- trigonal GeSnTe₃ (space group P3̄1m, #162): optB86b-vdW theoretical energy band gap 0.00 eV
- orthorhombic AuPtVW (space group Pmmm, #47), same cell size and shape as VWRhPt: rev-vdW-DF2 theoretical energy band gap 0.00 eV
- tetragonal AsGa₃P₂ (space group I4̄m2, #119), biaxially strained by -2% in the (001) plane: DD-r²SCANH theoretical energy band gap 1.93 eV
- rhombohedral Ga₅In₂P₆Sb (space group R3m, #160), same cell size and shape as In₂Ga₅As₆Sb: DFT-PBEsol theoretical energy band gap 0.00 eV
- tetragonal Al₂BaIrRh (space group I4̄m2, #119): DFT-PBEsol theoretical energy band gap 0.00 eV
- tetragonal CuHg₂ScSe₄ (space group I4̄, #82), same cell size and shape as CuHg₂AlSe₄: evGW@r²SCAN theoretical energy band gap 1.42 eV
- BaZn2MgSi2O8 (space group P-3): mBJ theoretical energy band gap 5.84 eV
- rhombohedral ordered Sn₀.₅Ge₀.₅Se₀.₅Te₀.₅ (space group R3m, #160), ε_biax = +3% in the (0001) plane, all other strains zero: DFT-PBEsol theoretical energy band gap 0.33 eV
- La2Zr2O5Te2 (space group I4/mmm): DFT-HSE06 theoretical energy band gap 1.82 eV
- monoclinic AgCd₄Ga₂NaSe₈ (space group Pm, #6): DFT-PBEsol theoretical energy band gap 0.67 eV
- Sb2AsP9 (space group P1): rVV10 theoretical energy band gap 0.00 eV
- orthorhombic GaLa₂Te (space group Cmcm, #63): BEEF-vdW theoretical energy band gap 0.00 eV
- orthorhombic Se₄Sn₃Zn (space group Amm2, #38), same cell size and shape as Cd₃ZnSe₄: DFT-HSE06 theoretical energy band gap 0.00 eV
- tetragonal Hf₂MoPd (space group P4/mmm, #123): HISS theoretical energy band gap 0.00 eV
- hexagonal Gd₂In (space group P6₃/mmc, #194): DFT-HSE06 theoretical energy band gap 0.00 eV
- tetragonal palladium silicide (Pd₂Si) (space group I4/mmm, #139): DFT-HSE06 theoretical energy band gap 0.00 eV; vs observed: Pd2Si (P-62m): band gap 0 eV (a metal, no gap)
- trigonal MnS₆SnTa (space group P3m1, #156): DFT-HSE06 theoretical energy band gap 0.00 eV
- trigonal BaInLaZn₃ (space group P3m1, #156): HSE12 theoretical energy band gap 0.00 eV
- monoclinic tellurium dioxide (TeO₂) (space group C2, #5): DFT-PBEsol theoretical energy band gap 2.68 eV; vs observed: TeO2 (α, P41212): optical gap 3.75 eV
- In5N2As3 (space group Imm2): DFT-r2SCAN theoretical energy band gap 0.00 eV
- monoclinic Cd₂Cs₂SnTe₄ (space group C2/m, #12): DFT-r2SCAN theoretical energy band gap 1.12 eV
- trigonal ordered In₀.₅Ga₀.₅P₀.₅As₀.₅ (space group P3m1, #156): DFT-HSE06 theoretical energy band gap 1.11 eV
- tetragonal CuOSeY (space group P4/nmm, #129), pressurized to 5 GPa: DFT (LDA) (remark: doubtful: the result may owe much to the strain of another method's geometry) theoretical energy band gap 1.34 eV; vs observed: CuOSeY (P4/nmm) at ambient pressure: optical gap 2.58 eV (polycrystal, bulk)
- orthorhombic AlLa₂Si (space group Amm2, #38): HSE12 theoretical energy band gap 0.00 eV